Computed values

r2SCAN+rVV10 predicts that a single Pt adatom on Cu(100) under 1.5% of biaxial compression has an energy change on exchange with a surface atom of -0.559 eV.